DFT results

Cu2InSn (Amm2, no. 38) by rVV10 => density of states within about 0.2 eV of the Fermi level 0.310 states/eV per atom, mean Fermi velocity 11.43 10⁵ m/s
γ-TiAl (P4/mmm, no. 123) by PBEsol => density of states within about 0.2 eV of the Fermi level 0.912 states/eV per atom, mean Fermi velocity 3.687 10⁵ m/s, shear modulus (Hill average) 70.95 GPa, Young's modulus (Hill average) 177.9 GPa, elastic constant C11 204.6 GPa, elastic constant C12 67.43 GPa; vs observed: TiAl (L1_0, P4/mmm): Young's modulus 173 GPa (298 K); TiAl (γ, P4/mmm): shear modulus 70.1 GPa
Hg2CuTi-type Mn2CoGe, +3.6% uniaxial strain along [110] by vdW-DF-cx (remark: doubtful) => density of states within about 0.2 eV of the Fermi level 0.812 states/eV per atom, mean Fermi velocity 1.252 10⁵ m/s, spin polarisation near the Fermi level 92.12 %, largest spin moment on one atom 2.689 μB
body-centered cubic P by r2SCAN+D3(BJ) => density of states within about 0.2 eV of the Fermi level 0.435 states/eV per atom, mean Fermi velocity 16.89 10⁵ m/s, energy relative to the R-3m structure 814.4 meV/atom
Hf5C4O (Immm, no. 71) by BLYP => density of states within about 0.2 eV of the Fermi level 0.184 states/eV per atom
CuFe2Se4 (C2/m, no. 12) by PBEsol+SOC (remark: doubtful: the result may owe much to the strain of another method's geometry) => density of states within about 0.2 eV of the Fermi level 1.022 states/eV per atom, largest spin moment on one atom 2.062 μB
In5N2Sb3 (Imm2, no. 44), +1.6% uniaxial strain along [010], other dimensions held by LDA => density of states within about 0.2 eV of the Fermi level 0.263 states/eV per atom
Cu2MoCl6 (R-3, no. 148), +1.5% biaxial strain in the (0001) plane by LDA => density of states within about 0.2 eV of the Fermi level 0.492 states/eV per atom, spin polarisation near the Fermi level 99.99 %, largest spin moment on one atom 1.643 μB
Mn2Ir4GaAl (P4/mmm, no. 123) by HSE06 => density of states within about 0.2 eV of the Fermi level 0.276 states/eV per atom, spin polarisation near the Fermi level 51.55 %, largest spin moment on one atom 4.136 μB
TaNbMn2Ni4 (P4/mmm, no. 123), +1% uniaxial strain along [001] by r²SCAN => density of states within about 0.2 eV of the Fermi level 0.636 states/eV per atom, spin polarisation near the Fermi level -53.10 %, largest spin moment on one atom 3.021 μB, energy relative to the unstrained cell 0.782 meV/atom, uniaxial stress, positive in tension 2.116 GPa
Mg2Pd6B (Fm-3m, no. 225), -1.5% uniaxial strain along [110] by r²SCAN => density of states within about 0.2 eV of the Fermi level 0.294 states/eV per atom, energy relative to the unstrained cell 1.756 meV/atom, uniaxial stress, positive in tension -2.577 GPa
MoP2 (Cmc21, no. 36), at 9 GPa by HSE06 => density of states within about 0.2 eV of the Fermi level 0.110 states/eV per atom
LaV2B2 (I4/mmm, no. 139) by SCAN => density of states within about 0.2 eV of the Fermi level 0.705 states/eV per atom
Cr2GaC MAX phase, +2% uniaxial strain along [0001] by r²SCAN => density of states within about 0.2 eV of the Fermi level 0.722 states/eV per atom, energy relative to the unstrained cell 3.771 meV/atom, uniaxial stress, positive in tension 5.612 GPa
Sc3Pt2Ga (Immm), +1% biaxial strain in the (010) plane, other dimensions held by PBEsol => density of states within about 0.2 eV of the Fermi level 0.553 states/eV per atom, energy relative to the unstrained cell 2.699 meV/atom, mean in-plane stress, positive in tension 2.500 GPa
RhLiZnGa (Pm) by r²SCAN => density of states within about 0.2 eV of the Fermi level 0.267 states/eV per atom
Ni5GeSi (P4/mmm, no. 123), +2% biaxial strain in the (110) plane by PBEsol => density of states within about 0.2 eV of the Fermi level 0.270 states/eV per atom, energy relative to the unstrained cell 9.351 meV/atom, mean in-plane stress, positive in tension 6.488 GPa
V3Te4Se2 (P3m1) by MS0 => density of states within about 0.2 eV of the Fermi level 0.288 states/eV per atom, spin polarisation near the Fermi level 34.05 %, largest spin moment on one atom 1.387 μB
RuNi2Al3 (P-3m1, no. 164) by PBEsol => density of states within about 0.2 eV of the Fermi level 0.510 states/eV per atom, elastic constant C11 315.3 GPa, elastic constant C12 139.8 GPa, elastic constant C13 103.5 GPa, elastic constant C33 357.8 GPa, elastic constant C44 32.26 GPa
NbCoCu4 (F-43m), -1.5% biaxial strain in the (001) plane by BEEF-vdW (remark: doubtful: the average over energy may be far from the value at the Fermi level itself, and can even change the other way) => density of states within about 0.2 eV of the Fermi level 0.393 states/eV per atom
FeTaTe3 (P21/m), spins alternating (010) planes by rev-vdW-DF2 => density of states within about 0.2 eV of the Fermi level 0.593 states/eV per atom, largest spin moment on one atom 1.922 μB, energy relative to the ferromagnetic start 47.20 meV per Fe atom
hexagonal Ti3Sn by r²SCAN => density of states within about 0.2 eV of the Fermi level 1.028 states/eV per atom
Ca2N (R-3m, no. 166) by optB88-vdW => density of states within about 0.2 eV of the Fermi level 0.302 states/eV per atom, mean Fermi velocity 4.583 10⁵ m/s
CaIr2In2 (I4/mmm), +1% uniaxial strain along [001] by v2-sregTM => density of states within about 0.2 eV of the Fermi level 0.446 states/eV per atom